Calculated properties

compound	symmetry	functional	calculated band gap [eV]
Cs2NpI5Br	I4mm	r²SCAN+U	1.5